Calculated properties

Compound; System; Theory; Mean separation of the defect's magnesium atom from 3 neighbouring oxygen atoms [Å]; net spin magnetic moment [Bohr magnetons]
α-alumina; Mg_Al, C3-symmetric defect with net charge -1; r2SCAN meta-GGA; 1.945; 0